formula	system	method	remark	result
fluorinated α-Al2O3(0001), with 10.2 F per nm²	ligand transfer F* + Zn(CH3)2 → CH3* + ZnF(CH3), which hands CH3 to a top Al atom (originally bonded to 2 O and 2 F), 1.37 nm² cell	r2SCAN+rVV10	not checked against measurements; the starting site has a lower form	most strongly bound state energy found, relative to the isolated reactants -1.33 eV; reaction energy from the strongest-bound state located to the separated products 1.89 eV
fluorinated wurtzite ZnO(10-10) with 11.9 F/nm²	ligand transfer F* + HfCl4 → Cl* + HfFCl3, which hands Cl to a top Zn atom (originally bonded to 4 F and 1 O), 1.34 nm² cell	r2SCAN+rVV10	not checked against measurements; the surface is metastable, as it has a lower form	most strongly bound state energy found, relative to the isolated reactants -2.67 eV; reaction energy from the strongest-bound state located to the separated products 1.93 eV
α-AlF3(01-12) at its sixfold site	ligand transfer F* + Zn(CH3)2 → CH3* + ZnF(CH3), which hands CH3 to a top Al atom (originally bonded to 6 F), 1.92 nm² cell	ωB97M-V//r2SCAN+rVV10	not checked against measurements	most strongly bound state energy found, relative to the isolated reactants -1.58 eV; reaction energy from the strongest-bound state located to the separated products 2.54 eV
HfF₄ (100)	ligand transfer F* + BBr3 → Br* + BFBr2, which hands Br to a top Hf atom (originally bonded to 6 F), 1.52 nm² cell	r2SCAN+rVV10	not checked against measurements	most strongly bound state energy found, relative to the isolated reactants -1.21 eV; reaction energy from the strongest-bound state located to the separated products 0.76 eV
ZnF₂ (110)	ligand transfer F* + NbCl5 → Cl* + NbFCl4, which hands Cl to a top Zn atom (originally bonded to 5 F), 1.65 nm² cell	RPBE//r2SCAN+rVV10	not checked against measurements	most strongly bound state energy found, relative to the isolated reactants -0.11 eV
ScF3(100) at its fivefold site	ligand transfer F* + BCl3 → Cl* + BFCl2, which hands Cl to a top Sc atom (originally bonded to 5 F), 1.62 nm² cell	r2SCAN+rVV10	not checked against measurements	most strongly bound state energy found, relative to the isolated reactants -2.08 eV; reaction energy from the strongest-bound state located to the separated products 1.52 eV
amorphous AlOF	ligand transfer F* + AlCl3 → Cl* + AlFCl2, which hands Cl to a top Al atom (originally bonded to 4 F and 2 O), 1.39 nm² cell	ωB97M-V//r2SCAN+rVV10	not checked against measurements; one site of one small amorphous model; the starting site has a lower form	most strongly bound state energy found, relative to the isolated reactants -2.32 eV; reaction energy from the strongest-bound state located to the separated products 2.37 eV
BaF₂ (111)	ligand transfer F* + BCl3 → Cl* + BFCl2, which hands Cl to a top Ba atom (originally bonded to 7 F), 1.48 nm² cell	r2SCAN+rVV10	not checked against measurements	most strongly bound state energy found, relative to the isolated reactants -2.44 eV; reaction energy from the strongest-bound state located to the separated products 1.55 eV